r2SCAN run on Ti (P63/mmc), N migration by the interstitial mechanism, at the highest saddle for diffusion in three dimensions, N next to 5 Ti finished: vibrational energy ħω of N in the fixed host (lower of two modes across the path) = 50 meV, vibrational energy ħω of N in the fixed host (higher of two modes across the path) = 83 meV